{"formula": "rhombohedral O2SrTl2", "sg": "R-3m", "xc": "r2SCAN+rVV10", "crystallographic density D_x [g/cc]": 8.56, "energy relative to the most stable decomposition products [meV atom⁻¹]": -32, "cohesive energy E_c [eV atom⁻¹]": 4.13}
{"formula": "tetragonal Al2SiTe", "sg": "I-42d", "xc": "r2SCAN+rVV10", "crystallographic density D_x [g/cc]": 3.32, "energy relative to the most stable decomposition products [meV atom⁻¹]": 41, "cohesive energy E_c [eV atom⁻¹]": 3.88}